First-principles data

At the r2SCAN+rVV10 level, a surface Al atom (bonded to 5 O, and to Cl of the adsorbate; 2.0 Å below the adsorbate-free surface's top heavy atom) beside the adsorbed product of the step O-H* + HfCl4 → O-HfCl3* + HCl on amorphous Al2O3 with 7.2 OH groups/nm² (adsorbed at an areal density of 0.90/nm²) (remark: one small patch, and a learned potential made the glass; the surface is metastable, as it has a lower form; the product may have lower forms) shows a shortest Al–O bond length of 1.86 Å, a longest Al–O bond of 2.06 Å and an aluminum–chlorine bond distance to the adsorbate of 2.36 Å.